Computed values

Compound  Case  Method  Remark  Result
thermal ALD of CuAl2 on Al-terminated θ-CuAl2(001) from [CuI]3, then Al(CH3)3  doses: 10 Pa for 2 s then 100 Pa for 10 s, with 5 s purges  a mean-field microkinetic model on rev-vdW-DF2 (worse than guessing on published processes)  this model missed its lab check; growth may be false or begin too cold, as the functionals may put it too far downhill; growth from the precursor alone may be false; saturation is unsure, as dense layers rebuild the surface; unlimited, CVD-like growth from an endless supply of gas, off the film's composition, with solid C favoured; the co-reactant alone keeps depositing its own metal  net number of Al atoms deposited per unit area per cycle at 400 °C 2.6 atoms/nm²
thermal ALD of ZrAl3 on Al-terminated D023-ZrAl3(110) from ZrI4, then AlCl3, then H2  doses: 10 Pa for 2 s then 100 Pa for 10 s then 100 Pa for 10 s, with 5 s purges  a mean-field microkinetic model on rev-vdW-DF2 (worse than guessing on published processes)  this model missed its lab check; etching; that may be false, as this functional puts deposition too far uphill  net number of Al atoms deposited per unit area per cycle at 300 °C -0.57 atoms/nm²; net number of Zr atoms deposited per unit area per cycle at 300 °C -0.19 atoms/nm²